Simulation summary

Nb adatom at a close-packed Pt(100) step by PBEsol (remark: the same calculation in r2SCAN+rVV10 missed its lab check on barriers; the adatom is metastable, as it's lower once it enters or rearranges the surface) → hopping barrier on the upper terrace 1.814 eV, hopping barrier along the step's foot 1.059 eV, barrier for descending the step by a hop, from its upper edge 2.129 eV, Ehrlich-Schwoebel barrier by a hop (descent saddle less terrace saddle) 0.604 eV, barrier for descending the step by exchange, from its upper edge 0.267 eV, Ehrlich-Schwoebel barrier by exchange (descent saddle less terrace saddle) -1.258 eV
single Sb adatom at an A step (with a square microfacet) of Ru(0001) by r2SCAN+rVV10 (remark: this method missed its lab check on barriers; the slab's magnetism may be an artefact) → hopping barrier on the upper terrace 0.207 eV, hopping barrier along the step's foot 0.615 eV, barrier for descending the step by a hop, from its upper edge 0.456 eV, Ehrlich-Schwoebel barrier by a hop (descent saddle less terrace saddle) 0.378 eV
individual Fe adatom at the Rh(111) B-step with triangular microfacets by r2SCAN+rVV10 (remark: this method missed its lab check on barriers; the slab's magnetism may be an artefact) → hopping barrier on the upper terrace 0.209 eV, hopping barrier along the step's foot 0.452 eV, barrier for descending the step by a hop, from its upper edge 0.742 eV, Ehrlich-Schwoebel barrier by a hop (descent saddle less terrace saddle) 0.614 eV, barrier for descending the step by exchange, from its upper edge 0.367 eV, Ehrlich-Schwoebel barrier by exchange (descent saddle less terrace saddle) 0.239 eV
a single Au adatom at a close-packed step of Ta(110) by r2SCAN+rVV10 (remark: this method missed its lab check on barriers; the program warned about an electronic state; the slab's magnetism may be an artefact) → hopping barrier on the upper terrace 0.431 eV, barrier for descending the step by a hop, from its upper edge 0.452 eV, Ehrlich-Schwoebel barrier by a hop (descent saddle less terrace saddle) 0.213 eV, barrier for descending the step by exchange, from its upper edge 0.945 eV, Ehrlich-Schwoebel barrier by exchange (descent saddle less terrace saddle) 0.706 eV